Simulation summary

amorphous InGaZnO4, Zn atom (bonded to 4 O; 3.55 Å from the defect) at an O vacancy holding one H (charge +1; as H on metal; the missing O was bonded to 1 Ga and 2 Zn; nearest metals Zn at 1.8 Å, Zn at 2.6 Å, Ga at 3.5 Å, Zn at 3.6 Å and Zn at 3.6 Å)
functional: r²SCAN
remark: not checked against measurements; a learned potential made the glass; includes a lasting rearrangement of the glass; without the cell's charged background, about 0.2 eV higher per unit of positive charge; with the core hole its sign may differ
initial-state chemical shift of the Zn 1s binding energy from its mean in the defect-free film: 0.25 eV
change in the atom's initial-state Zn 1s binding energy on introducing the defect: 0.05 eV